The band of the bend of OH bonded to Si (mixed with the Si-O stretch of OH bonded to Si; motion of the slab's own bonds; the lower in wavenumber of 2 such; 5 modes per cell) at the reacting site before the step O-H* + HfCl4 → O-HfCl3* + HCl on amorphous SiO₂ surface with 4.1 OH groups per nm² (cell covering 1.5 square nanometres) was studied in r2SCAN+rVV10 (remark: such values missed their lab check in r2SCAN+rVV10; one small patch, and a learned potential made the glass), where its ω_harm (intensity-weighted mean) equals 886 1/cm and its harmonic vibrational frequency upon H-to-D isotopic substitution equals 773 1/cm.